{"formula": "PdF3", "sg": "R-3c, rhombohedral", "xc": "r²SCAN+SOC", "D(E) averaged from about 0.2 eV below to about 0.2 eV above EF [states/eV per atom]": 0.561}
{"formula": "CaSi2", "sg": "P6/mmm, hexagonal", "case": "on the lattice of BaSi2", "xc": "M06-SX", "D(E) averaged from about 0.2 eV below to about 0.2 eV above EF [states/eV per atom]": 0.403}
{"formula": "VCrPt4", "sg": "Pmmm", "case": "+3% uniaxial strain along [010], other dimensions held", "xc": "DFT-HSE06", "D(E) averaged from about 0.2 eV below to about 0.2 eV above EF [states/eV per atom]": 0.505, "spin polarization near the Fermi level [%]": 22.22}
{"formula": "TaRh2Cu", "sg": "Fm-3m, cubic", "xc": "HISS+SOC", "D(E) averaged from about 0.2 eV below to about 0.2 eV above EF [states/eV per atom]": 0.138}
{"formula": "HfNb3C4", "sg": "Pm-3m", "xc": "rSCAN", "D(E) averaged from about 0.2 eV below to about 0.2 eV above EF [states/eV per atom]": 0.310}
{"formula": "ZrCu5", "sg": "F-43m", "xc": "DFT-PBEsol", "D(E) averaged from about 0.2 eV below to about 0.2 eV above EF [states/eV per atom]": 0.568, "direction-averaged ωp [eV]": 4.080, "ρ0λ averaged over transport directions [10⁻¹⁶ Ω m²]": 10.72}
{"formula": "In4NAs3", "sg": "P3m1", "xc": "HSEsol", "D(E) averaged from about 0.2 eV below to about 0.2 eV above EF [states/eV per atom]": 0.053}
{"formula": "W2Ta3", "sg": "C2/m, monoclinic", "xc": "r²SCAN+SOC", "D(E) averaged from about 0.2 eV below to about 0.2 eV above EF [states/eV per atom]": 0.841}
{"formula": "Mo2Ag2Cu", "sg": "I4mm", "case": "at 12 GPa", "xc": "HSE12s+SOC", "D(E) averaged from about 0.2 eV below to about 0.2 eV above EF [states/eV per atom]": 0.522}
{"formula": "ordered Sn0.875Si0.125", "sg": "R3m, rhombohedral", "case": "+0.75% biaxial strain in the (11-20) plane", "xc": "DFT-HSE06", "D(E) averaged from about 0.2 eV below to about 0.2 eV above EF [states/eV per atom]": 0.031, "strain energy per atom [meV/atom]": 1.138, "half-trace of the in-plane stress tensor (compression negative) [GPa]": 0.734}
{"formula": "PdSi2", "sg": "I4/mcm, tetragonal", "case": "on the lattice of CoSi2", "xc": "TM", "D(E) averaged from about 0.2 eV below to about 0.2 eV above EF [states/eV per atom]": 0.227}
{"formula": "SrAu2Sn", "sg": "R-3m, rhombohedral", "xc": "DFT-r2SCAN", "D(E) averaged from about 0.2 eV below to about 0.2 eV above EF [states/eV per atom]": 0.353, "Fermi-surface average of vF [10⁵ m/s]": 9.286, "direction-averaged ωp [eV]": 5.577, "intraband plasma energy for polarisation parallel to the basal plane [eV]": 6.656, "ρ0λ averaged over transport directions [10⁻¹⁶ Ω m²]": 15.83, "(ρλ)_ab [10⁻¹⁶ Ω m²]": 11.26}
{"formula": "Mn4TlAl", "sg": "Cmmm, orthorhombic", "xc": "DFT (LDA)", "D(E) averaged from about 0.2 eV below to about 0.2 eV above EF [states/eV per atom]": 1.002}
{"formula": "TiNiZnIn", "sg": "F-43m, cubic", "xc": "DFT-r2SCAN", "D(E) averaged from about 0.2 eV below to about 0.2 eV above EF [states/eV per atom]": 0.496, "Fermi-surface average of vF [10⁵ m/s]": 4.106, "direction-averaged ωp [eV]": 4.252, "ρ0λ averaged over transport directions [10⁻¹⁶ Ω m²]": 12.87}
{"formula": "Hf4GaGeC2", "sg": "P-6m2, hexagonal", "xc": "DFT-PBEsol", "D(E) averaged from about 0.2 eV below to about 0.2 eV above EF [states/eV per atom]": 0.328, "Hill-averaged shear modulus GH [GPa]": 107.7, "modulus of elasticity (Hill average) [GPa]": 263.1, "elastic stiffness constant C11 [GPa]": 300.5, "elastic stiffness constant C12 [GPa]": 81.70, "elastic stiffness constant C13 [GPa]": 94.17}
{"formula": "MoAlN2", "sg": "I41/amd, tetragonal", "xc": "DFT-PBEsol", "D(E) averaged from about 0.2 eV below to about 0.2 eV above EF [states/eV per atom]": 0.338}